| compound | symmetry | system | theory | remark | substitution energy [eV] |
|---|---|---|---|---|---|
| NaAgSn | P63/mmc | Al substituting for Sn, 1 in 12 | PBE+D3(BJ) | doubtful: it includes the strain energy of another functional's geometry | 0.61 |
| Pt1 S1 Se1 | C2/m | Br_{S} defect, 1 in 12 | PBE+D3(BJ) | - | 0.78 |